First-principles data

The band of the bend of OH bonded to Si (mixed with the Si-O stretch of OH bonded to Si; motion of the slab's own bonds; one mode per cell) at the reacting site before the step O-H* + Si(nPr)Cl3 → O-Si(nPr)Cl2* + HCl on α-cristobalite SiO2(101) surface with 4.9 single silanol groups per nm² (1.6 nm² cell) was studied in r2SCAN+rVV10, where its share of the named motion in the band equals 61 %.

The band of the bend of OH bonded to two Zn (mixed with the Mo-O stretch of O bonded to Ga and Mo; the 2nd highest in wavenumber of 3 such; one mode per cell) at the reacting site before the step O-MoO2Cl* + H2O → O-MoO2(OH)* + HCl (earlier: MoO2Cl2 binds at O-H and loses Cl as HCl) on amorphous InGaZnO4 with 6.9 OH per nm² (1.2 nm² cell) was studied in r2SCAN+rVV10 (remark: one small patch, and a learned potential made the glass), where its share of the named motion in the band equals 64 %.

The band of the rock of CH3 bonded to Si (mixed with the antisymmetric Si-C stretch of CH3 bonded to Si; the 2nd highest in wavenumber of 3 such; 2 modes per cell) at the reacting site before the step SiMe3* → SiMe2* + Me* (earlier: SiMe3(NMe2) dissociates at its bond to NMe2) on bare iridium (111) substrate (1.0 nm² cell) was studied in r2SCAN+rVV10, where its share of the named motion in the band equals 63 %.

The band of the skeletal bend at C bonded to O and Ru (mixed with the skeletal bend at Ru bonded to C and 9 Ru; 2 modes per cell) at the reacting site before the step W(CO)5* → W(CO)4* + CO* (earlier: W(CO)6 dissociates at its bond to CO) on bare ruthenium (0001) substrate (1.0 nm² cell) was studied in r2SCAN+rVV10, where its share of the named motion in the band equals 71 %.

Within r2SCAN+rVV10, the band of the rock of NH2 bonded to Si (mixed with the Si-N stretch of NH2 bonded to Si; one mode per cell) at the reacting site after the step N-MoCl4* + NH3 → N-MoCl3(NH2)* + HCl (earlier: MoCl5 binds at N-H and loses Cl as HCl; one surface proton had also moved) on β-Si3N4(0001) with 6.0 NH2 and 6.0 NH per nm² (1.5 nm² cell) (remark: the product may have lower forms) is found to have a share of the named motion in the band of 47 %.

The band of the bend of NH bonded to two Hf and Si (mixed with the Si-N stretch of NH bonded to two Hf and Si; rock of CH3 bonded to Si; the lower in wavenumber of 2 such; 2 modes per cell) at the reacting site after the step N-H* + SiMe3(NMe2) → N-SiMe3* + HNMe2 on aminated monoclinic HfO2(001), with 3.8 bridging NH2 and 3.8 bridging OH per nm² (1.1 nm² cell) was studied in r2SCAN+rVV10 (remark: the product may have lower forms), where its share of the named motion in the band equals 54 %.

The band of the torsion of CH3 bonded to N (mixed with the Hf-N stretch of N bonded to two C and Hf; torsion of CH3 bonded to C; one mode per cell) at the reacting site after the step Si-H* + Hf(NEtMe)4 → Si-Hf(NEtMe)3* + HNEtMe on H/Si(111) at 1 ML coverage (one H atop each surface Si) (1.2 nm² cell) was studied in r2SCAN+rVV10 (remark: the product may have lower forms), where its share of the named motion in the band equals 38 %.

The band of the Zr-O stretch of O bonded to Mo and Zr (mixed with the antisymmetric Zr-O stretch of O bonded to Mo and three Zr; Mo-O stretch of O bonded to Mo and three Zr; one mode per cell) at the reacting site after the step O-H* + MoO2Cl2 → O-MoO2Cl* + HCl on hydroxylated m-ZrO2(-111) surface at a bridging OH coverage of 4.5 nm⁻² (1.3 nm² cell) was studied in r2SCAN+rVV10 (remark: the product may have lower forms; less sure, as it couples to atoms that were held), where its share of the named motion in the band equals 37 %.